DFT results

Q: What does PBEsol at r²SCAN's lattice give for the S–B complex (SC–BC) in 4H-carborundum (P6$_3$mc, No. 186) (4H polytype, charge +1, Cs symmetry)?
A: The interatomic distance d_B–Si from the defect B, averaged over 4 adjacent Si atoms is 1.904 Å.